When CsCuCdI6 (space group P2) (gap: HSE06) is calculated with the Bethe-Salpeter equation (on r2SCAN's bands, from HSE06's gap), the photon energy of the first bright exciton (counted from HSE06's gap) is 1.34 eV.
When Ba2GaSbS5 (space group Pnma) (gap: HSE06) is calculated with the Bethe-Salpeter equation (on r2SCAN's bands, from HSE06's gap), the photon energy of the first bright exciton (counted from HSE06's gap) is 2.80 eV.